First-principles data

CaC2-type LaC2 | DFT (PBE) | unit-cell parameter a: 3.947 angstrom | lattice constant c: 6.574 angstrom | calculated density: 5.283 g/cm³ | ⟨dNN⟩: 1.744 angstrom | minimum atomic pair distance r_min: 1.296 angstrom; vs measured: a = 3.93, c = 6.57 Å (CaC2 type), density 5.3 g/cm³ (C11 type, tetragonal)
YScIn2O6 (No. 146) | DFT (PBE) | calculated density: 5.750 g/cm³ | ⟨dNN⟩: 2.137 angstrom | avg. distance from Sc to its 6 NNs: 2.154 angstrom | avg. distance from Y to its 6 NNs: 2.292 angstrom